monoclinic cobalt palladium telluride CoPd$_2$Te$_6$ (C2/m, #12)
functional: r2SCAN+rVV10
atomic volume: 24 Å3/atom

cubic calcium telluride CaTe$_2$ (Pa$\bar{3}$, #205), N atom occupying a Te lattice site, at the defect's most favorable μ limit
functional: r2SCAN+rVV10 with HSE06 band edges
formation energy in the +1 charge state with the Fermi level at the valence band maximum: 3.30 eV
formation energy in the 0 charge state with the Fermi level at the valence band maximum: 3.78 eV
formation energy in the -1 charge state with the Fermi level at the valence band maximum: 4.63 eV

wurtzite AlN, B diffusing interstitially, q=+3
functional: HSE
remark: this method missed its lab check
activation energy for migration in the (0 0 1) plane: 1.13 eV

C10H8CoN2S2 (C2/c), (11-1) surface, ending in H (out of CoH) over C, N, H (out of CH), C, half a plane of C, H, C (out of CH), C, C4H4S2, CN, H, Co (out of CoH) and CoH
functional: r2SCAN+rVV10
height of occupied surface states above the valence-band maximum (VBM): 0.33 eV
unoccupied surface-state position below the conduction band edge: 0.59 eV
direction-averaged surface stress (tensile positive): 0.1 N/m

cubic In$_2$O$_3$, complex of a C atom occupying an O lattice site and a W atom occupying an In lattice site
functional: PBE0
remark: C_O–W_In(+6) has rearranged away from the named sites; the host may rearrange around C_O–W_In(+6); C_O–W_In(+6) may not be converged; C_O–W_In(+5) has rearranged away from the named sites; the host may rearrange around C_O–W_In(+5); C_O–W_In(+5) may not be converged; a level of C_O–W_In may be missing
(5+/6+) CTL above the VBM: 1.50 eV

tetragonal LaCuAl$_3$ intermetallic (I4mm, #107), (001) surface, Cu-terminated, with 2 Al beneath
functional: r²SCAN
workfunction: 4.5 eV

tetragonal barium strontium titanium oxide BaSr$_3$Ti$_4$O$_{12}$ (P4/mmm, #123), $\mathrm{V_{O}}$ migration, ion charge: -2, path: the easiest
functional: r2SCAN on a learned potential's paths
migration barrier: 0.67 eV

hexagonal BaPd$_3$Sn$_2$ intermetallic (P6mm, #183), (11$\bar{2}$1) surface, Pd-terminated, with Pd$_2$Sn$_2$ beneath and, on the other side, Ba-terminated, with Pd$_2$Sn$_2$ beneath
functional: r²SCAN
mean surface excess energy per unit area: 0.67 J/m2
half the trace of the mean surface stress tensor (tensile positive): 1.3 N/m